Simulation summary

| compound | system | theory | remark | result |
|---|---|---|---|---|
| interstitial In near the interface of amorphous HfO2 on amorphous InGaZn4O7 | 6.0 Å into the amorphous HfO2 from interface 1, bonded to 6 O at charge +3, bonded to 1 Hf + 3 O at charge +1 | HSE | one site in one model; one charge is only metastable; not converged with the cell's size; this method missed its lab check | (+3/+2) charge transition level above the VBM of amorphous InGaZn₄O₇ 3.99 eV; trap depth below the conduction band of amorphous InGaZn₄O₇, +3/+2 transition -1.52 eV; (+3/+2) charge transition level above the VBM of amorphous HfO₂ 3.87 eV; trap depth below the conduction band of amorphous HfO₂, +3/+2 transition 1.69 eV; (+2/+1) charge transition level above the VBM of amorphous InGaZn₄O₇ 3.35 eV; trap depth below the conduction band of amorphous InGaZn₄O₇, +2/+1 transition -0.87 eV |
| O-site N near the a-Al₂O₃/a-InGaZn₄O₇ interface | 2.2 Å deep in the a-InGaZn₄O₇ layer measured from interface 1, bonded to 4 Zn | r²SCAN | one site in one model; the glass itself may hold the carrier; includes a wider rearrangement of the stack; the same calculation in HSE06 missed its lab check | (+5/+4) charge transition level above the VBM of amorphous InGaZn₄O₇ 0.26 eV; (+4/0) charge transition level above the VBM of amorphous InGaZn₄O₇ 0.40 eV |